First-principles data

At the HISS level, the (0001) trigonal intermetallic Mg2Sc3Pd4 surface [P-3m1] (8.7-Å-thick slab) (remark: doubtful: it includes the strain energy of another functional's geometry) shows a surface energy of 1.0 J/m².